Computed values

AlIr4La2Ge3 (space group No. 115)
functional: DFT-r2SCAN
unscreened Drude plasma energy: 3.78 eV
minimum unscreened ħω_p over polarizations: 2.71 eV
energy of the lowest plasmon mode: 15.98 eV
αs (opaque sample): 46 %
T_vis of a 10 nm film: 28 %
width of the photon-energy range with hyperbolic dispersion: 0.00 eV

Ga2IrTi (space group No. 63)
functional: DFT-r2SCAN
unscreened Drude plasma energy: 3.99 eV
minimum unscreened ħω_p over polarizations: 2.92 eV
energy of the lowest plasmon mode: 18.78 eV
negative of the ratio of the real to the imaginary part of the permittivity at 633 nm: 0.05
αs (opaque sample): 42 %
T_vis of a 10 nm film: 25 %

In3Pt2Ti3 (space group No. 189)
functional: DFT-r2SCAN
unscreened Drude plasma energy: 2.98 eV
minimum unscreened ħω_p over polarizations: 1.88 eV
energy of the lowest plasmon mode: 13.07 eV
negative of the ratio of the real to the imaginary part of the permittivity at 633 nm: 0.04
αs (opaque sample): 41 %
T_vis of a 10 nm film: 22 %

Ni3La2Si (space group No. 194)
functional: DFT-r2SCAN
unscreened Drude plasma energy: 2.24 eV
minimum unscreened ħω_p over polarizations: 2.01 eV
energy of the lowest plasmon mode: 13.63 eV
αs (opaque sample): 41 %
T_vis of a 10 nm film: 17 %
width of the photon-energy range with hyperbolic dispersion: 0.00 eV

CuNi2Ba2 (space group No. 71)
functional: DFT-r2SCAN
unscreened Drude plasma energy: 3.04 eV
minimum unscreened ħω_p over polarizations: 1.79 eV
energy of the lowest plasmon mode: 8.27 eV
αs (opaque sample): 46 %
T_vis of a 10 nm film: 29 %
width of the photon-energy range with hyperbolic dispersion: 0.00 eV

maslovite (PtBiTe)
functional: r2SCAN+rVV10
unscreened Drude plasma energy: 3.89 eV
energy of the lowest plasmon mode: 17.90 eV
αs (opaque sample): 45 %
T_vis of a 10 nm film: 19 %
average imaginary part of the interband relative permittivity (800–2500 nm): 27

Rh3RuHf4 (space group No. 123)
functional: DFT-r2SCAN
unscreened Drude plasma energy: 5.80 eV
minimum unscreened ħω_p over polarizations: 5.62 eV
energy of the lowest plasmon mode: 12.31 eV
negative of the ratio of the real to the imaginary part of the permittivity at 633 nm: 0.18
αs (opaque sample): 42 %
T_vis of a 10 nm film: 43 %

CuBaAs2 (space group No. 63)
functional: DFT-r2SCAN
unscreened Drude plasma energy: 4.72 eV
minimum unscreened ħω_p over polarizations: 1.05 eV
energy of the lowest plasmon mode: 12.31 eV
αs (opaque sample): 48 %
T_vis of a 10 nm film: 46 %
width of the photon-energy range with hyperbolic dispersion: 1.05 eV

VH2 (space group No. 139)
functional: DFT-r2SCAN
unscreened Drude plasma energy: 3.97 eV
minimum unscreened ħω_p over polarizations: 3.89 eV
energy of the lowest plasmon mode: 12.82 eV
onset of interband transitions: 0.33 eV
αs (opaque sample): 52 %
T_vis of a 10 nm film: 24 %

Al5Sr5Ge (space group No. 187)
functional: DFT-r2SCAN
unscreened Drude plasma energy: 2.45 eV
minimum unscreened ħω_p over polarizations: 2.36 eV
energy of the lowest plasmon mode: 11.53 eV
αs (opaque sample): 46 %
T_vis of a 10 nm film: 24 %
width of the photon-energy range with hyperbolic dispersion: 0.00 eV

La3Ni4Zn2 (space group C2/m)
functional: DFT-r2SCAN
unscreened Drude plasma energy: 2.77 eV
minimum unscreened ħω_p over polarizations: 2.35 eV
energy of the lowest plasmon mode: 12.24 eV
negative of the ratio of the real to the imaginary part of the permittivity at 633 nm: 0.02
αs (opaque sample): 40 %
T_vis of a 10 nm film: 22 %

Fe4Co3 (space group R-3m)
functional: DFT-r2SCAN
unscreened Drude plasma energy: 6.70 eV
minimum unscreened ħω_p over polarizations: 6.52 eV
energy of the lowest plasmon mode: 8.90 eV
αs (opaque sample): 37 %
T_vis of a 10 nm film: 25 %
width of the photon-energy range with hyperbolic dispersion: 0.00 eV

Ga6ZnCa2 (space group No. 12)
functional: DFT-r2SCAN
unscreened Drude plasma energy: 5.53 eV
minimum unscreened ħω_p over polarizations: 4.69 eV
energy of the lowest plasmon mode: 13.18 eV
negative of the ratio of the real to the imaginary part of the permittivity at 633 nm: 0.43
αs (opaque sample): 30 %
T_vis of a 10 nm film: 17 %

Y5Ru4Zn (space group P4/mmm)
functional: DFT-r2SCAN
unscreened Drude plasma energy: 5.54 eV
minimum unscreened ħω_p over polarizations: 5.20 eV
energy of the lowest plasmon mode: 11.77 eV
negative of the ratio of the real to the imaginary part of the permittivity at 633 nm: 0.12
αs (opaque sample): 42 %
T_vis of a 10 nm film: 35 %

GaAgY (space group No. 189)
functional: DFT-r2SCAN
unscreened Drude plasma energy: 3.89 eV
minimum unscreened ħω_p over polarizations: 3.18 eV
energy of the lowest plasmon mode: 13.12 eV
αs (opaque sample): 44 %
T_vis of a 10 nm film: 29 %
width of the photon-energy range with hyperbolic dispersion: 0.00 eV

Ru4VSc3 (space group No. 123)
functional: DFT-r2SCAN
unscreened Drude plasma energy: 5.41 eV
minimum unscreened ħω_p over polarizations: 4.05 eV
energy of the lowest plasmon mode: 11.01 eV
αs (opaque sample): 40 %
T_vis of a 10 nm film: 18 %
width of the photon-energy range with hyperbolic dispersion: 0.00 eV